tetragonal HfH2(101)/tetragonal TiGa3(112) / r2SCAN+rVV10 / ideal work of separation (W_sep): 2.35 J/m2 / shortest nearest-neighbor distance across the interface: 1.96 angstrom / contact potential difference (CPD): -0.23 eV
B0.9Ba0.1O1.24N0.14 on top of Ga2AsSb / r2SCAN meta-GGA (remark: a learned potential made the glass; this method failed its lab check) / density of the insulating layer: 2.211 g/cm³ / high-frequency dielectric constant of the insulator: 2.247
PbHf0.75Sn0.25O3/PbHfO3 on PbHf0.75Sn0.25O3(001) / a dielectric-dependent hybrid+SOC (remark: this method failed a lab check: barrier for electrons) / barrier height for electrons going from PbHf0.75Sn0.25O3 to PbHfO3: 0.088 eV
tetragonal TiGa3(112)/orthorhombic Ca2Ga2O5(010) / r2SCAN+rVV10 (remark: this method failed a lab check: work of separation) / ideal work of separation (W_sep): 1.59 J/m2
F-43m CdS(100) on Fm-3m NdN(100) / r2SCAN+rVV10 / ideal work of separation (W_sep): 1.06 J/m2 / shortest nearest-neighbor distance across the interface: 2.23 angstrom / interface dipole (ID): 1.22 eV
PdSi in contact with InAs(110) / r2SCAN with HSE06 band edges (remark: this method failed a lab check: a barrier's change between two contacts on one III–V crystal; this method failed a lab check: a barrier's change between two nitrides or other such compounds on Si or Ge) / n-type SBH: -0.46 eV / p-type SBH: 0.71 eV
hexagonal Li3P(0001) deposited on β-TeO3(01-12) / r2SCAN+rVV10 with HSE06 band edges / barrier height for holes going from Li3P to TeO3: 3.04 eV / barrier height for electrons going from TeO3 to Li3P: 1.18 eV
Ge/AlP0.25As0.75 interface grown on GaAs(110) / HSE06+SOC (remark: this method failed a lab check: barrier for electrons) / barrier height for electrons going from Ge to AlP0.25As0.75: -0.071 eV
Tl(0001) deposited on LiNbO3(11−20) / r2SCAN+rVV10 (remark: this method failed a lab check: a work of adhesion's change between two substrates) / separation work: 0.40 J/m2 / adhesion work (no more than twice the surface energy of the metal): 0.40 J/m2 / contact angle: 99 degrees
Zn in contact with diamond(001) / r2SCAN with HSE06 band edges (remark: this method failed its lab check) / n-type SBH: 4.54 eV / p-type SBH: 0.75 eV [observed: Zn on C (diamond): Schottky barrier for holes 0.92 eV ((001) face, hydrogen-terminated surface, I-V)]
cubic TiW(100) [bcc (100)]/tetragonal PbTiO3(100) / r2SCAN+rVV10 / shortest nearest-neighbor distance across the interface: 2.00 angstrom / interface dipole (ID): 0.30 eV
cubic ScPd3(100)/tetragonal AlInAs2(100) [zincblende (110)] / r2SCAN+rVV10 (remark: this method failed a lab check: work of separation) / ideal work of separation (W_sep): 2.44 J/m2